Calculated properties

| formula | case | functional | remark | initial-state energy relative to the isolated neutral site and gas-phase H2 [eV] |
|---|---|---|---|---|
| regular Si–O bond near the a-SiO2/β-Ga2O3(-201) interface | 1.7 Å into the amorphous SiO2 from interface 1, total charge 0, reaction: Si-O + H2 → Si-H + H-O | HSE06 hybrid DFT | one path at one site in one model; the bonds that change differ from those named; an end point may not be fully relaxed; the reactants have a lower arrangement; not checked against measurements | 0.73 |